Calculated properties

| Formula | System | Functional | Remark | Strain derivative of the migration barrier for biaxial strain in the (001) plane (tensile positive) [meV/%] | Minimum strain derivative of the migration barrier over orientations, uniaxial stress along [100] (tensile strain positive) [meV/%] | max. dE_m/dε over orientations (uniaxial stress ∥ [100], tensile ε > 0) [meV/%] |
|---|---|---|---|---|---|---|
| alpha-quartz GeO₂ | Coᵢ migration, path: the lowest for long-range travel along one line, charge +2 | r²SCAN | a rival form or path lies close; the supercell may bias an open shell's anisotropy; not checked against measurements | -9 | -24 | 36 |